Computed values

r²SCAN+rVV10 with PBEsol's Born charges and ε∞ gives perovskite SrHfO3 with 1 Bi and 1 Na both substituting for Sr per 8 formula units (lowest-energy config. found, stress = 0, SG P1, pseudocubic a ≤ b ≤ c, single domain, 0 K, const. strain) (remark: this method missed its lab check; functionals give different space groups; the cell is polar, so this may be a frozen ferroelectric's response; its force constants are noisier than usual) a mean static permittivity of 39.1, a static permittivity along a of 34.3, a static permittivity along b of 47.1 and a static permittivity along c of 36.1.
LDA predicts that perovskite SrTiO3 with 6 Ca for Sr and 6 Hf for Ti in 8 formula units (one quasi-random cell, stress-free, space group P1, pseudocubic axes a ≤ b ≤ c, single domain at 0 K and fixed strain) (remark: the same calculation in r2SCAN+rVV10 missed its lab check; the perovskite cell's tilts and polarity may come from its cation order; the cell is polar, so this may be a frozen ferroelectric's response; omits the quantum motion that keeps real SrTiO3 non-polar) has a mean static permittivity of 39.2, a static permittivity along a of 53.3, a static permittivity along b of 36.5 and a static permittivity along c of 27.8.